First-principles data

Q: What does LDA give for orthorhombic perovskite KNbO<sub>3</sub>?
A: The average high-frequency dielectric constant is 5.386 and the directionally averaged long-wavelength refractive index is 2.321.
In the lab, it shows an electronic permittivity of 4.5 (single crystal, at 1060 nm, square of refractive index at 1.06 um) and a refractive index of 2.2 (single crystal, at 633 nm).

Task: estimate the r²SCAN result for FKO<sub>2</sub>Se (P2<sub>1</sub>/m) ([100] axis strained by +1.6%, remaining dimensions unchanged) (remark: without LO-TO splitting).
Answer: highest optical phonon frequency at Γ 907 cm⁻¹

Task: estimate the GGA-PBEsol result for AsCuO<sub>4</sub>Pb (P-1).
Answer: lowest Γ-point phonon frequency excluding acoustic modes (imaginary reported as negative) 49.49 cm⁻¹, average high-frequency dielectric constant 4.818 and directionally averaged long-wavelength refractive index 2.195

Q: What does r²SCAN give for MgHg<sub>2</sub>O<sub>3</sub> (magnesium mercury oxide) (Pmm2)?
A: The lowest Γ-point phonon frequency excluding acoustic modes (imaginary reported as negative) is 12.35 cm⁻¹.

Q: What does HISS give for the Ag-Ti compound AgTi<sub>4</sub> (I4/mmm)?
A: The density of states within about 0.2 eV of the Fermi energy is 0.777 states/eV per atom.

Task: estimate the r²SCAN result for the Cr-Ni-Pt compound Cr<sub>2</sub>Ni<sub>5</sub>Pt (I4/mmm).
Answer: density of states within about 0.4 eV of the Fermi energy 1.077 states/eV per atom, maximum zone-centre vibrational frequency of the computational cell 307.4 cm⁻¹ and largest single-site spin moment (m<sub>max</sub>) 2.866 μB

Q: What does HSE give for the Zn-In-Cd compound ZnInCd<sub>3</sub> (Cm) (remark: without LO-TO splitting)?
A: The highest optical phonon frequency at Γ is 178 cm⁻¹.

Task: estimate the r²SCAN result for PbRhCl<sub>6</sub> (lead rhodium chloride) (R-3m).
Answer: lowest Γ-point phonon frequency excluding acoustic modes (imaginary reported as negative) -30.82 cm⁻¹